low-density amorphous structure of InGaZnO4 at 5.24 grams per cubic centimetre, In atom (bonded to 5 O; 3.61 Å from the defect) at interstitial H (charge +1; as a hydroxyl; nearest metals Ga at 2.5 Å, Zn at 2.5 Å, Zn at 2.9 Å, In at 3.1 Å and In at 3.4 Å) | r2SCAN (remark: such values missed their lab check, which had only other elements; a learned potential made the glass) | ¹¹⁵In nuclear quadrupole coupling constant (C_Q) -219 MHz | electric-field-gradient (EFG) asymmetry η 0.81